{"compound": "a-InGaZnO₄ (cooling rate 270 K/ps)", "system": "O atom (bonded to 1 Ga and 3 Zn; 2.65 Å from the defect) at an O vacancy (charge +2; the missing O was bonded to 1 In, 1 Ga and 2 Zn; nearest metals In at 2.4 Å, Zn at 2.4 Å, Ga at 2.6 Å, Zn at 3.0 Å and Zn at 3.2 Å)", "method": "r²SCAN", "remark": "such values missed their lab check; a learned potential made the glass", "¹⁷O quadrupole coupling constant (C_Q) [MHz]": 2.08, "EFG tensor asymmetry": 0.44}